First-principles data

r2SCAN+rVV10 on rev-vdW-DF2 geometries predicts that an ordered monolayer of the carboxylic acid C19H38O2 (R-COOH → RCOO* + H*, R = octadecyl, H* on a surface anion) on clean monoclinic ZrO2(001) (remark: this kind of calculation missed its lab check; at one density or more, includes a rearrangement of the surface) has a packing density with the lowest energy per molecule (out of 2.48 and 3.73) of 2.48 molecules/nm².
r2SCAN+rVV10 on rev-vdW-DF2 geometries predicts that an ordered monolayer of the amine C12H27N (R-NH2 → RNH2*, R = dodecyl) on uncoated NiAl(110) substrate (remark: this kind of calculation missed its lab check) has a packing density with the lowest energy per molecule (out of 3.46 and 4.33) of 3.46 molecules/nm².
rev-vdW-DF2 gives an ordered monolayer of the alcohol C8H18O (R-OH → RO* + H*, R = octyl, H* on a surface anion) on bare β-Ga2O3(010) (remark: this kind of calculation missed its lab check; at one density or more, includes a rearrangement of the surface) a packing density with the lowest energy per molecule (out of 1.46, 2.91 and 4.37) of 1.46 molecules/nm².
optB88-vdW on rev-vdW-DF2 geometries predicts that an ordered monolayer of the aminosilane C10H17NSi (O-H* + R-SiMe2(NMe2) → O-SiMe2R* + HNMe2, R = phenyl) on 4H-SiC (0001) bearing a single OH on each uppermost Si atom (remark: this kind of calculation missed its lab check; on the hexagonally stacked one of this polytype's two terraces; at one density or more, the reference surface relaxed to a lower form) has a packing density with the lowest energy per molecule (out of 2.04, 2.44 and 3.05) of 2.04 molecules/nm².
optB88-vdW on rev-vdW-DF2 geometries predicts that an ordered monolayer of the carboxylic acid C9H18O2 (R-COOH → RCOO* + ½ H2, R = octyl) on pristine Cu(110) (remark: this kind of calculation missed its lab check) has a packing density with the lowest energy per molecule (out of 3.72, 4.46 and 5.58) of 4.46 molecules/nm².
BEEF-vdW on rev-vdW-DF2 geometries gives an ordered monolayer of the amine C18H39N (R-NH2 → RNH2*, R = octadecyl) on bare ZnO(10-10) in the wurtzite structure (remark: this kind of calculation missed its lab check) a packing density with the lowest energy per molecule (out of 2.98, 3.98 and 4.47) of 2.98 molecules/nm².
r2SCAN+rVV10 on rev-vdW-DF2 geometries gives an ordered monolayer of the carboxylic acid C3H6O2 (R-COOH → RCOO* + H*, R = ethyl, H* on a surface anion) on bare rutile SnO2(110) (remark: this kind of calculation missed its lab check; sensitive to the slab's thickness; at one density or more, not every molecule is bonded to the surface; at one density or more, protons moved, so the layer isn't quite the equation's product) a packing density with the lowest energy per molecule (out of 2.33, 3.11 and 4.66) of 2.33 molecules/nm².
optB88-vdW on rev-vdW-DF2 geometries predicts that an ordered monolayer of the alcohol C10H5F17O (R-OH → RO* + H*, R = 1H,1H,2H,2H-perfluorodecyl, H* on a surface anion) on uncoated GaN(10-10) substrate (remark: this kind of calculation missed its lab check) has a packing density with the lowest energy per molecule (out of 2.03, 2.43 and 3.04) of 2.03 molecules/nm².
rev-vdW-DF2 gives an ordered monolayer of the carboxylic acid C12H25NO2 (R-COOH → RCOO* + ½ H2, R = 11-aminoundecyl) on bare Pt(111) (remark: this kind of calculation missed its lab check) a packing density with the lowest energy per molecule (out of 3.75, 4.28 and 5) of 3.75 molecules/nm².
r2SCAN+rVV10 on rev-vdW-DF2 geometries predicts that an ordered monolayer of the carboxylic acid C12H24O3 (R-COOH → RCOO* + ½ H2, R = 11-hydroxyundecyl) on uncoated RuAl(110) substrate (remark: this kind of calculation missed its lab check; r2SCAN+rVV10's magnetism here may be an artefact) has a packing density with the lowest energy per molecule (out of 3.19, 3.99 and 5.32) of 5.32 molecules/nm².
rev-vdW-DF2 predicts that an ordered monolayer of the thiol C12H26S (R-SH → RS* + H*, R = dodecyl, H* on a surface anion) on bare tetragonal SrTiO3(001), TiO2-ended (remark: this kind of calculation missed its lab check; at one density or more, protons moved, so the layer isn't quite the equation's product) has a packing density with the lowest energy per molecule (out of 3.3 and 4.95) of 4.95 molecules/nm².
r2SCAN+rVV10 on rev-vdW-DF2 geometries gives an ordered monolayer of the carboxylic acid C12H25NO2 (R-COOH → RCOO* + H*, R = 11-aminoundecyl, H* on a surface anion) on uncoated Cu2O(111) substrate (remark: this kind of calculation missed its lab check; a non-stoichiometric surface may be more stable; at one density or more, not every molecule is bonded to the surface; at one density or more, protons moved, so the layer isn't quite the equation's product; at one density or more, includes a rearrangement of the surface) a packing density with the lowest energy per molecule (out of 3.23 and 4.84) of 3.23 molecules/nm².
BEEF-vdW on rev-vdW-DF2 geometries predicts that an ordered monolayer of the phosphonic acid C10H6F17O3P (R-PO(OH)2 → RPO3H* + ½ H2, R = 1H,1H,2H,2H-perfluorodecyl) on pristine Rh(111) (remark: this kind of calculation missed its lab check) has a packing density with the lowest energy per molecule (out of 2.3, 2.68 and 3.22) of 3.22 molecules/nm².
BEEF-vdW on rev-vdW-DF2 geometries gives an ordered monolayer of the carboxylic acid C12H25NO2 (R-COOH → RCOO* + ½ H2, R = 11-aminoundecyl) on bare Co(0001) (remark: this kind of calculation missed its lab check) a packing density with the lowest energy per molecule (out of 3.81, 4.76 and 5.44) of 3.81 molecules/nm².
r2SCAN+rVV10 on rev-vdW-DF2 geometries predicts that an ordered monolayer of the silanetriol C12H25F3O3Si (O-H* + R-Si(OH)3 → O-Si(OH)2R* + H2O, R = 12,12,12-trifluorododecyl) on β-Si3N4(0001) with 6.0 OH and 6.0 NH per nm² (remark: this kind of calculation missed its lab check; the silanes aren't cross-linked) has a packing density with the lowest energy per molecule (out of 2 and 4) of 2.00 molecules/nm².
rev-vdW-DF2 predicts that an ordered monolayer of the phosphonic acid C6H7O3P (R-PO(OH)2 → RPO3H* + ½ H2, R = phenyl) on bare CoSi2(111), ending in a Si-Co-Si trilayer (remark: this kind of calculation missed its lab check; at one density or more, a proton has passed between the heads, so the equation gives their average form; at one density or more, includes a rearrangement of the surface) has a packing density with the lowest energy per molecule (out of 3.28 and 4.1) of 4.10 molecules/nm².
r2SCAN+rVV10 on rev-vdW-DF2 geometries gives an ordered monolayer of the phosphonic acid C4H11O3P (R-PO(OH)2 → RPO3H* + H*, R = butyl, H* on a surface anion) on bare rutile TiO2(110) (remark: this kind of calculation missed its lab check; sensitive to the slab's thickness; at one density or more, not every molecule is bonded to the surface; at one density or more, protons moved, so the layer isn't quite the equation's product) a packing density with the lowest energy per molecule (out of 2.61, 3.49 and 5.23) of 2.61 molecules/nm².
BEEF-vdW on rev-vdW-DF2 geometries predicts that an ordered monolayer of the carboxylic acid C13H26O2 (R-COOH → RCOO* + H*, R = dodecyl, H* on a surface anion) on bare α-Al2O3(1-102) (remark: this kind of calculation missed its lab check) has a packing density with the lowest energy per molecule (out of 2.74 and 4.11) of 2.74 molecules/nm².
rev-vdW-DF2 predicts that an ordered monolayer of the alkyne C8H6 (R-C≡CH → RCC* + ½ H2, R = phenyl) on pristine Ta(110) (remark: this kind of calculation missed its lab check) has a packing density with the lowest energy per molecule (out of 3.72, 4.35 and 5.21) of 3.72 molecules/nm².
rev-vdW-DF2 predicts that an ordered monolayer of the amine C12H27N (R-NH2 → RNH2*, R = dodecyl) on pristine Ni(111) (remark: this kind of calculation missed its lab check) has a packing density with the lowest energy per molecule (out of 3.85, 4.81 and 5.5) of 3.85 molecules/nm².
r2SCAN+rVV10 on rev-vdW-DF2 geometries gives an ordered monolayer of the thiol C11H25NS (R-SH → RS* + ½ H2, R = 11-aminoundecyl) on pristine W(110) (remark: this kind of calculation missed its lab check) a packing density with the lowest energy per molecule (out of 3.54, 4.04 and 4.72) of 4.04 molecules/nm².
optB88-vdW on rev-vdW-DF2 geometries gives an ordered monolayer of the thiol C4H10S (R-SH → RS* + ½ H2, R = butyl) on bare Pd(111) (remark: this kind of calculation missed its lab check; r2SCAN+rVV10's magnetism here may be an artefact) a packing density with the lowest energy per molecule (out of 3.81, 4.36 and 5.09) of 3.81 molecules/nm².